Computed values

monoclinic HfZrO<sub>4</sub> (#7), La dopant on a Zr site (LaZr), polar orthorhombic phase, Hf and Zr in alternate (001) planes, charge 0, spin 1/2, about C1 symmetry, nucleus: O with 1 O at 2.08 Å, 2 Hf at 2.19 to 2.34 Å and 2 Zr at 2.21 to 2.27 Å, 2.08 Å from the atom with the most spin by DD-PBE0 on HSE06 geometries (remark: a lower, rearranged state exists) -> isotropic ¹⁷O hyperfine coupling a -68.6 MHz, axial ¹⁷O hyperfine coupling b (A∥ = a + 2b) -64.9 MHz, quadrupole coupling eQVzz/h of ¹⁷O -6.34 MHz, net spin on the atom (in its Voronoi cell) 0.397 electrons
uncovered (111) face of iridium, Al atom (in C3H9AlN; bonded to N, and to 3 Ir of the surface) of reacted AlH3(NMe3) (split into C3H9AlN (on Ir) and 3 × H (on Ir)), at a coverage of 0.98/nm² by RPBE ΔSCF on r2SCAN+rVV10 geometries (remark: not checked against measurements; other products may be lower) -> core-level Al 2p3/2 binding-energy shift (relative to Al bonded to 3 H and N in gaseous AlH3(NMe3), after adding the adsorbate-free surface's work function) 0.52 eV